Ru4ZnSi3 (P4/mmm); r2SCAN; lightness (L*): 66; color coordinate a*: -4; b* value: -9; C* value in CIELAB color space: 10
trigonal Ra₆Ru₃O₁₂Cl₂ (P3̄m1, #164); r2SCAN; magnetic moment: 0.00 Bohr magnetons per atom
rhombohedral CaZr₄Se₈ (R3̄m, #166); r2SCAN+rVV10; average Ca Bader charge: 1.48 e; average Zr Bader charge: 1.93 e; average Se Bader charge: -1.15 e
triclinic C₁₂H₁₀I₃N₂Sb (P1̄, #2); r2SCAN+rVV10; theoretical band gap: 1.70 eV
marcasite-type FeSe₂ (Pnnm, #58); r2SCAN; formation energy relative to the convex hull: 0.0 meV atom⁻¹; cohesion energy: 3.54 eV per atom; calculated density: 7.19 g/cm^3; vs experiment: density 7.12 g/cm³ (marcasite, X-ray diffraction)
Ag2V2O7 (C2/m); r2SCAN; electric field gradient V_zz at Ag: -6.73 ×10²¹ V/m²; asymmetry parameter η of the Ag EFG tensor: 0.40; electric field gradient V_zz at V: 4.13 ×10²¹ V/m²; asymmetry parameter η of the V EFG tensor: 0.01; abs(C_Q) for V: 5.19 MHz; V NQR frequency ν_NQR (highest line): 1.11 MHz
monoclinic SrLaAlS₄ (P2₁/m, #11); r2SCAN; conduction-band effective mass: 0.67 m0
orthorhombic Ni₂GaGe₃ (C222₁, #20); r2SCAN; bare plasma frequency ω_pl: 4.39 eV; root-mean-square Fermi velocity: 6.74 ×10⁵ m/s; ρ_0 × λ: 19.5 ×10⁻¹⁶ Ω m²; smallest principal plasma frequency: 2.99 eV; ħω_p (max): 5.06 eV; ρλ along the most favorable axis: 16.4 ×10⁻¹⁶ Ω m²
rhombohedral Y₃Rh₈Zn (R3m, #160); r2SCAN; 450 nm reflectance: 60 %; 550 nm reflectance: 68 %; 633 nm reflectance: 68 %; 650 nm reflectance: 68 %
monoclinic CsLiMnCl₄ (P2₁/m, #11); r2SCAN+U+rVV10; formation energy: -1.91 eV per atom
orthorhombic SrPd₂Ge (Pnma, #62); r2SCAN; λ_dip (reflectance): 690 nm; reflectance at the dip minimum: 44 %
LaY2GaC (P4/mmm); r2SCAN; 450 nm reflectance: 51 %; 550 nm reflectance: 48 %; 633 nm reflectance: 49 %; 650 nm reflectance: 50 %